Calculations on a V_Ti⁰ center (10-fold site) in orthorhombic Ti₃Ir₂Si₃ (Cmcm) (supercell size: 48 atoms, reference: pure elements) with r²SCAN yield a ΔEf of 3.20 eV. With r²SCAN, we obtain for a Sᵢ⁰ center in trigonal Cd₂Zn₄S₃Se₃ (P3m1) (supercell size: 48 atoms, reference: pure elements) a ΔEf of 1.62 eV.